Q: What does DFT (PBEsol) give for Ca2ClCuO2 in R-3m, No. 166?
A: The zero-frequency electronic refractive index (directional average) is 1.995 and the extraordinary minus ordinary refractive index is -0.109.

Task: estimate the DFT (PBEsol) result for CaClNSr in R3m, No. 160.
Answer: zero-frequency electronic refractive index (directional average) 2.196